When a gallium substitutional on silicon (GaSi) in Ir3Si5 (P21/c, no. 14) (at (0.45, 0.22, 0.31) on a 4e lattice site) is calculated with HSE06, the (0/−) thermodynamic transition level above the valence band edge is 0.01 eV and the (0/−) thermodynamic transition level below the conduction band edge is 1.49 eV.

We ran r2SCAN with HSE06 band edges on a nitrogen substitutional on oxygen (NO) in KTP-type KSnO5P (Wyck. 4a, frac. coords. 0.01 0.49 0.42) and found that its full width at half maximum of the emission band at 300 K for hole capture at charge -1 is 0.76 eV.

When an oxygen substitutional on arsenic (OAs) in monoclinic silicon monoarsenide (4i site, fractional coordinates 0.33, 0, 0.33, growth regime where this defect forms most readily) is calculated with r2SCAN+rVV10 with HSE06 band edges, the E_form at the VBM (q = +1) is 2.46 eV and the E_form at the VBM (q = -1) is 3.07 eV.

When a fluorine substitutional on selenium (FSe) in HgBaSe2 (Pmc21, no. 26) (2b site (0.5, 0.02, 0.28)) is calculated with r2SCAN+rVV10 with HSE06 band edges, the ZPL energy for hole capture by the -1 charge state is 0.85 eV, the lattice relaxation energy for hole capture by the -1 charge state is 0.55 eV, the avg. phonon energy (h⁺ capture at q = -1) is 11 meV, the Huang–Rhys factor S (lower bound, hole capture, q = -1) is 51.5 and the classical barrier for nonradiative hole capture in charge state -1 is 0.04 eV.

We ran HSE06 on Sb vacancy in Mg3Sb2 (P-3m1) (remark: further charges may be stable) and found that its (+/0) thermodynamic transition level above the valence band edge is 0.62 eV and its (+/0) thermodynamic transition level below the conduction band edge is 0.00 eV.

We ran HSE06 on O on N's site next to interstitial H in Si2N2O (Cmc21) (remark: O_N–H_i(+2) is lower with its parts further apart) and found that its net spin magnetic moment m_s at defect charge +2 is 0 Bohr magnetons.

When SiAs4Se8(311) (F-43m, no. 216) (terminated by half a plane of Se over Si and 2 As, from the bulk band edges) is calculated with HSE06, the ionization potential (IP) is 5.45 eV.

We ran r2SCAN on a neutral arsenic vacancy (VAs) in chalcopyrite Ga2AsP (I-42d, no. 122) (As-rich chemical potentials) and found that its unrelaxed E_form is 4.21 eV and its net moment change is 1 Bohr magnetons.

When germanium(II) sulfide (P21/m, no. 11) is calculated with r2SCAN+rVV10 with HSE06 band edges (remark: The perfect crystal gains by a distortion that a defect or a carrier set off in another calculation, so it is probably unstable at 0 K, and these numbers are for the undistorted form), the p-type pinning energy E_pin(p) − E_VBM is -0.77 eV and the depth of the n-type pinning level below E_C is 0.12 eV.

We ran r2SCAN on thortveitite-type zinc pyrovanadate(110) (terminated by O over O and Zn) and found that its outward relaxation of surface O atoms relative to the slab center is 0.01 Å.

We ran r2SCAN+rVV10 with HSE06 band edges on interstitial sulfur (S_i) in chalcostibite copper antimony disulphide and found that its (0/2−) thermodynamic transition level above the valence band edge is 1.03 eV and its (0/2−) thermodynamic transition level below the conduction band edge is 0.59 eV.

We ran DD-RSH-CAM on a sulfur vacancy (VS) in Ga5As3S3 (Pmm2, no. 25) (1b site (0, 0.5, 0.8)) and found that its (0/−) thermodynamic transition level above the valence band edge is 1.82 eV and its (0/−) thermodynamic transition level below the conduction band edge is 0.15 eV.

When a fluorine substitutional on oxygen (FO) in Pb2BO3Br (P321, no. 150) is calculated with r2SCAN with HSE06 band edges (remark: further charges may be stable), the (+/−) thermodynamic transition level above the valence band edge is 3.36 eV and the (+/−) thermodynamic transition level below the conduction band edge is 0.92 eV.

We ran r2SCAN on the (110) surface of BaTeF6 (Fdd2) (ending in 2 F (out of 3 F) over half a plane of F, half a plane of Te, BaF, F, F, half a plane of F, F (out of 3 F) and 2 F) and found that its position of filled surface states above the valence band edge is 0.27 eV and its scalar surface stress ½ Tr f (positive if tensile) is 0.3 N/m.

We ran r2SCAN on SnTi3O8(011) (Immm, no. 71) (terminated by 2 O over TiSn, from the bulk band edges) and found that its electron affinity (EA) is 5.69 eV.

We ran r2SCAN with HSE06 band edges on a nitrogen substitutional on oxygen (NO) in barite (barium sulphate) (Wyckoff 4c, x = 0.41, y = 0.25, z = 0.89, in the chemical potential limit that most favors the defect) and found that its formation energy ΔE_f with the Fermi level at the center of the bandgap is 2.40 eV.

We ran HSE06 on a calcium vacancy (VCa) in fluorite calcium difluoride (remark: the host may rearrange around v_Ca(+1); a lower state of v_Ca(+1) may be missing; shallow levels aren't counted) and found that its highest stable q is 1 e.

When an indium substitutional on cadmium (InCd) in stannite CdCu2SiTe4 is calculated with DD-RSH-CAM, the (+/0) thermodynamic transition level above the valence band edge is 1.30 eV, the (+/0) thermodynamic transition level below the conduction band edge is 0.20 eV, the (0/−) thermodynamic transition level above the valence band edge is 1.33 eV and the (0/−) thermodynamic transition level below the conduction band edge is 0.18 eV.

We ran r2SCAN with HSE06 band edges on a cobalt substitutional on hafnium (CoHf) in perovskite strontium hafnium sulfide (at the allowed chemical potentials that minimize its formation energy) and found that its E_form at the VBM (q = -3) is 6.09 eV.

We ran r2SCAN on Hf3CN2 (Immm, no. 71) and found that its volume is 11.9 A^3/atom.

We ran r2SCAN on HfMgN2(10-14) (R-3m, no. 166) (terminated by HfMgN2 over HfMgN2, from the bulk band edges) and found that its ionization potential (IP) is 4.32 eV.

When SnHgCsS3 (C2/m, no. 12) is calculated with r2SCAN+rVV10, the volume is 30.7 A^3/atom.

We ran r2SCAN on RhZr(210) (Pnma, no. 62) (terminated by Rh over Zr) and found that its vacuum work function is 4.02 eV.

When a europium substitutional on samarium (EuSm) in ν-samarium orthoborate (lattice site 2i, frac. coords [0.44, 0.22, 0.81]) is calculated with r2SCAN with HSE06 band edges (remark: 4f levels left out), the (0/−) thermodynamic transition level above the valence band edge is 3.95 eV, the (0/−) thermodynamic transition level below the conduction band edge is 3.02 eV, the (−/2−) thermodynamic transition level above the valence band edge is 6.61 eV and the (−/2−) thermodynamic transition level below the conduction band edge is 0.36 eV.

We ran r2SCAN with HSE06 band edges on an oxygen substitutional on arsenic (OAs) in zinc diarsenide (P43212, no. 96) (8b site (0.0, 0.98, 0.87)) and found that its number of unpaired electrons in the +1 charge state is 0.00, its number of unpaired electrons in the 0 charge state is 1 and its number of unpaired electrons in the -1 charge state is 0.00.

When Bi2GaIn (C2/m, no. 12) is calculated with r2SCAN+rVV10, the ΔH_f is 0.06 eV atom⁻¹.

We ran r2SCAN on MgLi2Br4(201) (Cmmm, no. 65) (terminated by MgLi2Br4 over MgLi2Br4, from the bulk band edges) and found that its electron affinity (EA) is 1.74 eV.

We ran r2SCAN+rVV10 with HSE06 band edges on antisite selenium on the zinc sublattice (SeZn) in Zn3CdSe4 (P-4m2, no. 115) (Wyckoff position 1d (0, 0, 0.5)) and found that its ZPL energy for electron capture by the +1 charge state is 1.48 eV, its relaxation energy E_rel (electron capture, initial charge +1) is 0.42 eV, its mean phonon energy ħω for electron capture at q = +1 is 22 meV, its S (Huang–Rhys, lower bound) for e⁻ capture at q = +1 is 19.2, its classical barrier for nonradiative electron capture in the +1 charge state is 0.67 eV and its emission maximum assuming radiative electron capture by a center of charge +1 is 1.06 eV.

We ran r2SCAN on aluminum interstitial migration in ordered zinc blende SiGe (singly positive) (remark: At the highest saddle the closed shell isn't the lowest electronic state; If the spin changes on the way, to 2 unpaired electrons, the barrier in r2SCAN could be as low as 1.22 eV) and found that its migration energy (E_m) for three-dimensional transport is 1.32 eV.

When ZrCaTeO6(10-12) (P-31c, no. 163) (terminated by O over O, O and O) is calculated with r2SCAN, the outward relaxation of surface O atoms relative to the slab center is -0.05 Å.

We ran HSE06 on calcite-type ferric borate(10-11) (terminated by half a plane of Fe over O, from the bulk band edges) and found that its electron affinity (EA) is 5.16 eV.

When hexagonal SnPt(0001) (terminated by half a plane of Pt over Sn) is calculated with r2SCAN, the scalar surface stress ½ Tr f (positive if tensile) is 1.6 N/m.